DFT results

With rev-vdW-DF2 on r²SCAN+rVV10 geometries, we obtain for one Mg atom on free-standing monolayer 1T-TiS2 with one S vacancy in the upper face (remark: the same calculation in r2SCAN+rVV10 missed its lab check; a site away from the opening is lower) an E$_{bind}$ at the most favourable binding site, free-atom reference, positive when bound of 2.16 eV and an energy at the most stable site relative to an adatom on the pristine sheet of 0.27 eV.